Simulation summary

rev-vdW-DF2 run on uvarovite garnet Ca₃Cr₂Si₃O₁₂ (remark: in its own antiferromagnetic order) finished: magnetic moment per atom = 0.0 μ_B/atom